H-terminated Si₀.₅Ge₀.₅(100)-(2×1), one H per dimer atom, with added O at 0.8 nm⁻², recoil ejection of SiO from the surface, kick along the outward normal to the group SiO as a whole with ligands that it shared with its neighbours, which has 3 Si-Ge and 1 O-Si bonds to the surface and whose Si lies 2.83 Å below the highest atom, 1.22 nm² cell at 0 K / r2SCAN meta-GGA (remark: Bader's method divides the host's own bonds unreliably) / Bader charge on the kicked Si atom before the kick 1.16 e / mean Bader charge on the bonded Ge neighbors before the kick -0.16 e / mean Bader charge on the bonded Si neighbors before the kick 1.55 e